Computed values

Formula & Symmetry & Case & Method & Remark & Result \\
\hline
In3GaAs4 & P-4m2 & +0.75% biaxial strain in the (110) plane & BEEF-vdW & without LO-TO splitting & maximum zone-center phonon frequency (no LO-TO splitting) 227 cm⁻¹ \\
Ga$_2$ZnMgBa & I-4m2 & - & r2SCAN & - & heat of formation -0.4 eV/atom \\
Zr$_2$SiSb$_3$ & P-4m2 & - & r2SCAN-L & - & heat of formation -0.6 eV/atom \\
Ru3Cu2Al5 & P4/mmm & - & MACE-MPA-0 (machine-learned potential) & - & heat of formation -0.5 eV/atom \\
CuAgZn & P3m1 & - & PBEsol & doubtful & conduction-electron mean free path at 300 K 19.58 nm \\
Pb$_3$Mg$_2$BaS$_6$ & C2/m & - & PBEsol & - & heat of formation -1.1 eV/atom \\
Ge$_5$C & P2$_1$ & - & PET-MAD-S 1.6 (machine-learned potential) & - & volume per atom 17 Å^3/atom \\
Pt$_3$Ti$_2$ & I4/mmm & - & PBEsol & - & incompressibility 228 GPa \\
CuSnGe & F-43m & - & PBEsol & - & calculated E$_{gap}$ 0.0 eV \\
ordered Cd$_{0.5}$Zn$_{0.5}$S$_{0.5}$Se$_{0.5}$ & P-4m2 & using the MgZnSSe cell parameters & PBEsol & doubtful & direction-averaged optical dielectric constant 6.929; orientationally averaged refractive index in the long-wavelength limit 2.632 \\
AlIn$_2$Zr & I-4m2 & - & HSE06 & - & density of states N(E) averaged over approximately E$_F$ ± 0.2 eV 0.286 states/eV per atom; average Fermi velocity 7.725 10⁵ m/s; G$_H$ 64.00 GPa; Hill-averaged Young's modulus 156.1 GPa; elastic modulus C$_{11}$ 160.7 GPa; elastic modulus C$_{12}$ 85.63 GPa \\
MgLu3C & Pm-3m & - & PET-OMAD-S (machine-learned potential) & - & incompressibility 79 GPa \\